crystal; space group; method; theoretical bandgap energy [eV]
monoclinic MoCa2K3O6; C2/m; r²SCAN+U; 1.55
monoclinic Sr6Si2NH; P21/c; hybrid DFT (HSE06); 1.27